Simulation summary

Crystal	Space group	System	Method	Remark	ΔEf [eV]
Cs2IrClBr5	I4mm	neutral Br vacancy (site 1 of 2), 36-atom cell, from the pure elements	HSE06	doubtful: it includes the strain energy of another functional's geometry	1.2